First-principles data

As measured, LuPt (Pnma) has a formation enthalpy of -236.8 kJ/mol (298 K, high temperature calorimetry). When LuPt (Pnma) is calculated with DFT (r2SCAN), the formation energy is -1.38 eV/atom.

When intermetallic Hf3Nb2Ga3 (P63/mcm) is calculated with DFT (PBE), the formation energy is -0.46 eV/atom.